Crystal & Symmetry & Functional & Result \\
\hline
orthorhombic Rb5AsSe4Cl2 & Amm2 & r2SCAN+rVV10 & Rb 4p electron count per atom (filled states) 6.0; occupied Rb 4p band centre relative to the VBM -10.62 eV; As 4s electron count per atom (filled states) 1.5; occupied As 4s band centre relative to the VBM -12.20 eV; As 4p electron count per atom (filled states) 2.8; Se 4p electron count per atom (filled states) 4.8 \\
tetragonal Pd5Cu2Sn & I4/mmm & r2SCAN & average net Bader charge per Pd atom -0.27 e; average net Bader charge per Cu atom 0.24 e; average net Bader charge per Sn atom 0.85 e \\
tetragonal SrAg12 & I4/mmm & r2SCAN & shear modulus G 22.9 GPa; E 62.9 GPa; Poisson coefficient 0.37; calculated density 9.11 g/cm³; bulk modulus of elasticity 82.8 GPa; universal elastic anisotropy (A_U) 0.85 \\
tetragonal Ir4PdIn5 & P4/mmm & r2SCAN & interband imaginary permittivity ε″ at 0.5 eV 33; interband imaginary permittivity ε″ at 0.75 eV 28; interband imaginary permittivity ε″ at 1 eV 18; interband imaginary permittivity ε″ at 1.25 eV 17; interband imaginary permittivity ε″ at 1.5 eV 15; interband imaginary permittivity ε″ at 2 eV 12 \\
monoclinic KTlBa2F8 & P2/m & r2SCAN & effective mass m_n* for electrons 9° away from the a axis 0.85 m_e; electron effective mass m_e* at 9° from the (001) normal 1.1 m_e; electron m* (∥ b) 2.7 m_e \\
monoclinic V2Te3 & C2/m & r2SCAN+rVV10 & bandgap pressure coefficient α_P -21.6 meV/GPa; theoretical volume deformation potential of the band gap a_V 0.54 eV; theoretical volume deformation potential of the minimum direct band gap 1.01 eV; slope of ln(magnetic moment) vs. ln(volume) 0.84; bulk modulus of elasticity 25.2 GPa \\
triclinic CrSi4P4 & P1 & r2SCAN & slope of ln(magnetic moment) vs. ln(volume) 1.29; bulk modulus of elasticity 100 GPa \\
CaBi2S4 & Pnma & r2SCAN+rVV10 & ΔH_f -1.01 eV per atom \\
Ag2AuAlF6 & C2/m & r2SCAN & second-order elastic constant C46 -5.7 GPa \\
tetragonal La5Si3N & I4/mcm & r2SCAN & ΔH_f -0.91 eV per atom \\
rhombohedral Na3Ca3ReO8 & R-3m & r2SCAN & size of the Ca NMR quadrupolar coupling C_Q 6.37 MHz; highest NQR transition frequency for Ca 1.28 MHz; electric field gradient (EFG) V_zz at rhenium nuclei 4.48 ×10²¹ V/m²; EFG asymmetry parameter η at the Re site 0.00; size of the Re NMR quadrupolar coupling C_Q 210 MHz; highest NQR transition frequency for Re 63.0 MHz \\
tetragonal WRh5Pt2 & I4/mmm & r2SCAN & free-carrier plasma energy without interband screening 5.35 eV; unscreened plasma energy (minimum over polarisation directions) 4.15 eV; localized surface plasmon resonance quality factor −ε_1/ε_2 at 633 nm 0.49; solar absorptance of an opaque sample 25 %; daylight transmittance of a 10 nm film 9 %; hyperbolic window width 0.00 eV \\
monoclinic NiPdS4 & C2/c & r2SCAN+rVV10 & Pugh's ratio B/G 1.74; P-wave velocity V_P 4.55 km s⁻¹; transverse sound velocity 2.60 km s⁻¹; mean sound velocity v_m 2.88 km s⁻¹; Debye temperature θ_D 326 K; minimum lattice thermal conductivity 0.78 W/mK \\
tetragonal LiBaAgGeS4 & I-4 & r2SCAN & in-plane (ab) electron effective mass 0.52 m_e; electron effective mass along c 0.43 m_e \\
rhombohedral LaNiPdAl & R3m & r2SCAN & density of electronic states at ε_F 0.58 per eV per atom \\
La3Zn3SbSi2O14 & P321 & r2SCAN & electric field gradient (EFG) V_zz at silicon nuclei -1.75 ×10²¹ V/m²; EFG asymmetry parameter η at the Si site 0.00 \\